DFT results

r2SCAN run on rutile GeO2 (space group P42/mnm), interstitial Ar (remark: the guest may have taken a host atom's site) finished: nearest-neighbour Ar–Ge distance, charge state +2 = 2.25 Å